Simulation summary

| crystal | symmetry | system | method | result |
|---|---|---|---|---|
| Mg10GeBi | C2 | +1.6% biaxial strain in the (001) plane | PBE | density of states within about 0.4 eV of the Fermi level 0.440 states/eV per atom; mean in-plane stress, positive in tension 0.820 GPa |
| Hf<sub>5</sub>Ge<sub>3</sub> | P6<sub>3</sub>/mcm | under biaxial strain of -1.5% in the (10-10) plane, other dimensions fixed | r²SCAN | density of states within about 0.4 eV of the Fermi level 0.432 states/eV per atom; energy relative to the unstrained cell 9.651 meV/atom; mean in-plane stress, positive in tension -5.448 GPa |